Computed values

amorphous InGaZnO4 of low density (4.75 g/cm³), In atom (bonded to 5 O; 2.55 Å from the defect) at interstitial H (charge -1; as a hydroxyl; nearest metals Ga at 2.3 Å, In at 2.6 Å, Zn at 3.0 Å, Ga at 3.1 Å and In at 3.1 Å) by r²SCAN (remark: not checked against measurements; a learned potential made the glass; metals trap two of the electrons, and in HSE06 such forms are almost never as stable as charge +1; without the cell's charged background, about 0.2 eV higher per unit of positive charge; with the core hole its sign may differ) => In 1s binding energy shift in the initial-state approximation, relative to the In mean in the pristine film -0.11 eV, initial-state contribution to the In 1s binding energy shift, referenced to the same atom with no defect present -0.12 eV